{"formula": "Sc3RbCu2O6", "sg": "C2/m", "xc": "LDA", "remark": "doubtful: it includes the strain energy of another functional's geometry", "alloy formation enthalpy from the R-3m parent compounds ScCuO2 and ScRbO2 [meV per atom]": 141.2}
{"formula": "hcp Ru", "sg": "P63/mmc", "case": "-2% uniaxial strain along [1-100]", "xc": "AM05", "near-Fermi-level density of states (DOS, window half-width ≈ 0.2 eV) [states/eV per atom]": 0.760, "⟨vF⟩ [10⁵ m/s]": 6.817, "applied uniaxial stress (σ > 0 for tension) [GPa]": -11.84}
{"formula": "BaSnSSe", "sg": "Pmm2", "case": "keeping the SrSnSSe lattice", "xc": "LMBJ", "calculated Eg^dir [eV]": 0.502}
{"formula": "YCoSn2", "sg": "Cmcm", "xc": "SG4", "average volume per atom [A^3/atom]": 20.0}
{"formula": "Ca3PbF8", "sg": "Pm-3m", "case": "(001) plane strained biaxially by +0.8%", "xc": "PET-OMAD-S (machine-learned potential)", "ΔE vs. the undeformed cell [meV per atom]": 0.884, "mean in-plane normal stress in the tension-positive convention [GPa]": 1.236}
{"formula": "Au2Ag2SnSb", "sg": "I4mm", "case": "keeping the Au2Cu2SnSb lattice", "xc": "PBEsol", "remark": "without LO-TO splitting", "highest phonon wavenumber at q = 0 (without LO–TO splitting) [1/cm]": 215}
{"formula": "CaBeSe2", "sg": "I-42d", "xc": "PBEsol", "effective mass of electrons [m_e]": 1.11}
{"formula": "Cs2Y2MgCdSe6", "sg": "Amm2", "xc": "PET-MAD-S 1.6 (machine-learned potential)", "heat of formation [eV atom⁻¹]": -1.74}
{"formula": "MgZnGaAl2", "sg": "I4mm", "xc": "PET-OMAD-S (machine-learned potential)", "C44 [GPa]": 22.47, "Poisson's ratio (Voigt–Reuss–Hill average)": 0.330, "polycrystalline longitudinal sound velocity [km/s]": 4.934, "polycrystalline transverse sound velocity [km/s]": 2.484, "θD from the mean sound velocity [K]": 316.4}
{"formula": "ZrTi2InC", "sg": "P4/mmm", "xc": "HSE06", "heat of formation [eV atom⁻¹]": -0.62}
{"formula": "RuRh", "sg": "P-6m2", "xc": "r2SCAN", "room-temperature resistivity [uOhm cm]": 10.4}
{"formula": "Cd3SSe2", "sg": "Cc", "xc": "PBEsol", "average volume per atom [A^3/atom]": 26.9}
{"formula": "Ba3Zn3SbAs2H3", "sg": "R3", "xc": "HSEsol", "calculated Eg^dir [eV]": 2.067, "hole effective mass (harmonic mean over directions) [m_e]": 0.249, "G_VRH [GPa]": 37.58, "VRH Young's modulus [GPa]": 90.81, "C11 [GPa]": 123.3, "C12 [GPa]": 31.82}
{"formula": "CsK3H3Br", "sg": "Pmmm", "xc": "PBEsol", "average ε∞": 2.874, "mean long-wavelength refractive index": 1.695}
{"formula": "Ti4W", "sg": "I4/m", "xc": "r2SCAN+rVV10", "average volume per atom [A^3/atom]": 16.8}
{"formula": "IrCu3", "sg": "P-6m2", "xc": "PBEsol", "heat of formation [eV atom⁻¹]": 0.09}